Calculated properties

formula	system	theory	remark	result
amorphous In-Ga-Zn oxide (In:Ga:Zn = 5:1:3)	O atom (bonded to 3 In and 1 Zn; 2.98 Å from the defect) at an O vacancy (charge +2; the missing O was bonded to 2 In and 2 Zn; nearest metals In at 2.1 Å, Zn at 2.4 Å, In at 2.6 Å, Zn at 2.8 Å and Zn at 2.8 Å)	r²SCAN	not checked against measurements; a learned potential made the glass; includes a lasting rearrangement of the glass; without the cell's charged background, about 0.2 eV higher per unit of positive charge; with the core hole its sign may differ	initial-state O 1s core-level binding energy shift relative to the O average in the defect-free film 0.18 eV; defect-induced initial-state shift in the O 1s binding energy of the same atom -0.12 eV
reaction PtCl2(CO)2* → PtCl(CO)2* + Cl* on Si-terminated PtSi(011) (axes b < a < c) precovered with 3.8 CH3 per nm²	1.58 nm² surface supercell	rev-vdW-DF2	this method missed its lab check on clean surfaces' barriers; only an estimate, as no saddle converged; further bonds break past the saddle	saddle-point energy with respect to the gaseous reactant -1.58 eV